Computed values

In₂GaAl₂P₅ (#119)
functional: DFT-r2SCAN
calculated minimum direct band gap: 1.843 eV

MgZn₃Se₂Te₂ (#6)
functional: BEEF-vdW
calculated minimum direct band gap: 0.859 eV

LuZnPO (#166), -2.4% uniaxial strain along [1-100]
functional: DFT-HSE06
calculated minimum direct band gap: 1.649 eV

MgZn₂SeTe₂ (#44), +6.75% shear strain between [100] and [010]
functional: DFT-PBEsol
calculated minimum direct band gap: 1.451 eV

CdPb₃SeTe₃ (#160)
functional: DFT-r2SCAN
calculated minimum direct band gap: 1.013 eV

ZrRhBi (#216), +2% biaxial strain in the (001) plane, other dimensions held
functional: DFT-HSE06
calculated minimum direct band gap: 1.337 eV

Na3TeF (Pm-3m), +3.6% uniaxial strain along [111], other dimensions held
functional: SCAN0
calculated minimum direct band gap: 4.355 eV

GaAl₃BAs₅ (#160), -2.25% biaxial strain in the (0001) plane
functional: DFT-HSE06
calculated minimum direct band gap: 1.052 eV
E_strain: 12.22 meV per atom
half-trace of the in-plane stress tensor (compression negative): -4.262 GPa